Calculated properties

formula	space group	case	method	volume [Å^3/atom]
Ba2 O6 Ti1 Zr1	Pmm2, No. 25	under biaxial strain of -0.5% in the (010) plane	MACE-MPA-0 (machine-learned potential)	14.4